DFT results

D8m Mo5Si3 (0 0 1) / r²SCAN / specific surface energy: 2.4 J m-2
hexagonal PbSe2 (P63mc) / optB86b-vdW / E_f: -0.1 eV atom⁻¹